The O atom (of those within 4 Å) whose 1s level changes most at an O vacancy (charge +2) in amorphous Ga-Zn oxide (Ga:Zn = 2:1) was studied in r²SCAN with half a core hole (remark: such values missed their lab check; a learned potential made the glass; some sites include a lasting rearrangement of the glass), where its scatter (1σ) of the shift of the centroid of the O K-edge absorption (over 34 sites) equals 0.32 eV, its shift of the centroid of the O K-edge absorption (relative to the same atom without the defect, mean over the 14 sites where it's bonded to 2 Ga and 1 Zn) equals -0.06 eV, its shift of the centroid of the O K-edge absorption (relative to the same atom without the defect, mean over the 3 sites where it's bonded to 2 Ga and 2 Zn) equals -0.08 eV, its shift of the centroid of the O K-edge absorption (relative to the same atom without the defect, mean over the 9 sites where it's bonded to 3 Ga) equals -0.27 eV, its shift of the centroid of the O K-edge absorption (relative to the same atom without the defect, mean over the 3 sites where it's bonded to 3 Ga and 1 Zn) equals -0.05 eV and its shift of the centroid of the O K-edge absorption (relative to the same atom without the defect, mean over the 3 sites where it's bonded to 1 Ga and 3 Zn) equals -0.51 eV. A hydroxyl's O at interstitial H (charge +1) in amorphous In-Ga-Zn oxide (In:Ga:Zn = 3:2:1) was studied in r²SCAN with a full core hole (remark: such values missed their lab check; a learned potential made the glass; some sites include a lasting rearrangement of the glass), where its scatter (1σ) of the shift of the centroid of the O K-edge absorption (over 32 sites) equals 0.25 eV, its shift of the centroid of the O K-edge absorption (relative to the same atom without the defect, mean over the 3 sites where it's bonded to 1 Ga and 1 Zn) equals 0.77 eV, its shift of the centroid of the O K-edge absorption (relative to the same atom without the defect, mean over the 4 sites where it's bonded to 2 In) equals 0.94 eV, its shift of the centroid of the O K-edge absorption (relative to the same atom without the defect, mean over the 8 sites where it's bonded to 2 In and 1 Ga) equals 0.94 eV, its shift of the centroid of the O K-edge absorption (relative to the same atom without the defect, mean over the 4 sites where it's bonded to 2 In and 1 Zn) equals 0.81 eV and its shift of the centroid of the O K-edge absorption (relative to the same atom without the defect, mean over the 5 sites where it's bonded to 1 In and 1 Ga) equals 1.09 eV.